HSE06-D3(BJ)//r²SCAN+rVV10 with a CCSD(T) cluster correction predicts that the etch step (*Si)2(*SiH)Si(NH2) + HF(g) → (*Si)2(*SiH)SiF + NH3(g) (HF replacing NH2) on (2×1)-reconstructed Si(100) surface with one NH2/H pair on every dimer and all NH2 on the same side of the row (simulation cell of 1.18 nm²) (remark: not checked against measurements) has an adsorption energy ΔE_ads of the unreacted species (more negative = more strongly bound) of -0.65 eV, an E_rxn (non-interacting products minus non-interacting reactants) of -0.78 eV, a relative energy of the adsorbed product state (separated reactants = 0) of -1.12 eV and a desorption energy E_des of the volatile product of 0.34 eV.
RPBE//r²SCAN+rVV10 predicts that the etch step (*O)Si(CH3)3 + HF(g) → (*O)SiF(CH3)2 + CH4(g) (HF replacing CH3) on α-cristobalite SiO2(101) with 2.4 OSiMe3 and 2.4 OH per nm² (1.63 nm² cell) (remark: not checked against measurements) has an adsorption energy E_ads prior to reaction, with negative values for exothermic adsorption of 0.01 eV, an energy of the separated products relative to the separated reactants of -1.77 eV, an overall reaction energy at the most favorable site found, separated reactants to separated products of -2.22 eV and a reaction energy with products still adsorbed, relative to the separated reactants of -1.64 eV.